Computed values

low-density amorphous structure of InGaZnO$_4$ at 4.75 grams per cubic centimetre, In atom (with a share of the trapped electrons; neighbours O at 2.16, 2.19 and 2.30 Å; nearest metal In at 2.90 Å; 3.25 Å from the defect) at an O vacancy holding one H (charge -1; as H on metal; the missing O was bonded to 2 In and 1 Ga; nearest metals Ga at 1.8 Å, In at 2.2 Å, Zn at 2.7 Å, Ga at 3.0 Å and In at 3.2 Å)
functional: DFT (r2SCAN)
remark: a learned potential made the glass; it may ionize in a larger cell; metals trap two of the electrons, and in HSE06 such forms are almost never as stable as charge +1
defect-induced increase in the s-electron population of the atom's sphere: 0.24